| crystal | space group | system | method | calculated energy gap [eV] |
|---|---|---|---|---|
| C26H26Cl2N2S3 | P-1 | - | DSH | 2.09 |
| BiO6Sr2Ta | Amm2 | - | HSE06@PBE | 4.44 |
| Si2CO6 | C2 | +0.5% biaxial strain in the (001) plane | r²SCAN+D3(BJ) | 7.14 |
| SnPt2S4Se2 | P3m1 | +0.75% biaxial strain in the (0001) plane | rev-vdW-DF2 | 0.15 |
| AlC2SeTi4 | P-6m2 | - | rSCAN | 0.00 |
| Ag3BiSe4 | P-43m | - | HSE03 | 0.00 |
| O4Sr2W | I4/mmm | - | PBEsol | 0.00 |
| Al8As3P5 | Amm2 | - | DD-r²SCANH | 2.35 |